Calculated properties

## ordered NiGe₀.₁₂₅Si₀.₈₇₅ (P-1)
r2SCAN results
shear modulus: 86.8 GPa
Young's modulus: 224 GPa

## Y₄N₃ (R-3m)
r2SCAN results
volume: 17 Å³ per atom